PBE+D3(BJ) run on Pt4Se3S3Te2, sheet finished: energy of mixing from Pt2Se3Te and Pt2S3Te as such sheets = 2.177 meV/atom